First-principles data

| Formula | Symmetry | System | Theory | Remark | Result |
|---|---|---|---|---|---|
| NbZrCN | R3m | - | TM | - | electronic density of states near the Fermi level (within about 0.2 eV) 0.339 states/eV per atom; mean carrier speed at the Fermi energy 6.541 10⁵ m/s |
| ScAuAg | I4mm | -2% [110] uniaxial strain | HSE12s | - | electronic density of states near the Fermi level (within about 0.2 eV) 0.283 states/eV per atom; mean carrier speed at the Fermi energy 6.682 10⁵ m/s; strain energy per atom 4.591 meV atom⁻¹; applied uniaxial stress (σ > 0 for tension) -4.006 GPa |
| Nb5Ir | Cmmm | - | r2SCAN-L | - | electronic density of states near the Fermi level (within about 0.2 eV) 0.753 states/eV per atom |
| ZrIrAgIn | F-43m | cell parameters taken from ZrIrCuIn | HSE06 | - | electronic density of states near the Fermi level (within about 0.2 eV) 0.578 states/eV per atom; mean carrier speed at the Fermi energy 4.699 10⁵ m/s |
| Sr3Ga2As4 | C2/m | cell parameters taken from Sr3In2As4 | PBEsol | - | electronic density of states near the Fermi level (within about 0.2 eV) 0.086 states/eV per atom |
| NiGaP | F-43m | - | AM05 | - | electronic density of states near the Fermi level (within about 0.2 eV) 0.295 states/eV per atom; mean carrier speed at the Fermi energy 6.311 10⁵ m/s; Hill shear modulus 34.03 GPa; Hill-averaged Young's modulus 94.41 GPa; second-order elastic constant C11 168.5 GPa; second-order elastic constant C12 124.8 GPa |
| TaRuAl | Imma | - | HSEsol | - | electronic density of states near the Fermi level (within about 0.2 eV) 0.556 states/eV per atom |
| LaPdGaSi | R3m | - | TASK | - | electronic density of states near the Fermi level (within about 0.2 eV) 0.349 states/eV per atom; mean carrier speed at the Fermi energy 6.561 10⁵ m/s |
| IrSnTe4 | C2/m | +1.5% uniaxial strain along [001] | LDA | - | electronic density of states near the Fermi level (within about 0.2 eV) 0.419 states/eV per atom; strain energy per atom 1.675 meV atom⁻¹; applied uniaxial stress (σ > 0 for tension) 1.287 GPa |
| ScZrGa | I4mm | cell parameters taken from ScZrAl | PBEsol | - | electronic density of states near the Fermi level (within about 0.2 eV) 0.856 states/eV per atom; mean carrier speed at the Fermi energy 2.926 10⁵ m/s |
| CrC (chromium monocarbide) | Fm-3m | under biaxial strain of +0.8% in the (110) plane | PBEsol | - | electronic density of states near the Fermi level (within about 0.2 eV) 1.099 states/eV per atom; mean carrier speed at the Fermi energy 2.716 10⁵ m/s; DOS spin polarization near EF 39.92 %; maximum spin magnetic moment on a single atom 0.749 μB; strain energy per atom 1.776 meV atom⁻¹; average in-plane normal stress (+ tensile, − compressive) 4.140 GPa |
| Ti2HfC | P63/mmc | on the lattice of Ti2AlC | HSE06 | - | electronic density of states near the Fermi level (within about 0.2 eV) 0.434 states/eV per atom |
| YNiCdSi2 | I-4m2 | on the lattice of YNiZnSi2 | r²SCAN | - | electronic density of states near the Fermi level (within about 0.2 eV) 0.214 states/eV per atom |
| BaCa3Pd | Pm-3m | - | WC | doubtful | electronic density of states near the Fermi level (within about 0.2 eV) 0.907 states/eV per atom |
| Ti3Au | P4/mmm | under biaxial strain of -1% in the (001) plane | SCAN | - | electronic density of states near the Fermi level (within about 0.2 eV) 0.996 states/eV per atom; mean carrier speed at the Fermi energy 2.089 10⁵ m/s |
| VTa2W3 | P4/mmm | on the lattice of TiTa2W3 | AM05 | - | electronic density of states near the Fermi level (within about 0.2 eV) 0.841 states/eV per atom |
| C15 TiCo2 | - | under biaxial strain of +2% in the (110) plane | HSE06 | - | electronic density of states near the Fermi level (within about 0.2 eV) 0.857 states/eV per atom; strain energy per atom 5.877 meV atom⁻¹; average in-plane normal stress (+ tensile, − compressive) 5.635 GPa |
| YPt6B2 | P6/mmm | - | mBEEF | - | electronic density of states near the Fermi level (within about 0.2 eV) 0.280 states/eV per atom |
| Ti5Ir | P4/mmm | - | BEEF-vdW | - | electronic density of states near the Fermi level (within about 0.2 eV) 1.296 states/eV per atom |
| WNb3C3 | R3m | - | HSE12s | - | electronic density of states near the Fermi level (within about 0.2 eV) 0.303 states/eV per atom |
| BaMgCu2 | R-3m | - | PBEsol | - | electronic density of states near the Fermi level (within about 0.2 eV) 0.565 states/eV per atom; mean carrier speed at the Fermi energy 5.250 10⁵ m/s; Hill shear modulus 16.13 GPa; Hill-averaged Young's modulus 42.70 GPa; second-order elastic constant C11 78.61 GPa; second-order elastic constant C12 43.90 GPa |
| SrLaO4 | Cm | - | HSEsol | - | electronic density of states near the Fermi level (within about 0.2 eV) 0.484 states/eV per atom |
| Ni3InSn2 | P6/mmm | - | HSE06 | doubtful | electronic density of states near the Fermi level (within about 0.2 eV) 0.220 states/eV per atom |
| In2Ga2P3Sb | R3m | - | PBEsol | - | electronic density of states near the Fermi level (within about 0.2 eV) 0.031 states/eV per atom; Hill shear modulus 33.86 GPa; Hill-averaged Young's modulus 86.53 GPa; second-order elastic constant C11 114.0 GPa; second-order elastic constant C12 43.45 GPa; second-order elastic constant C13 35.08 GPa |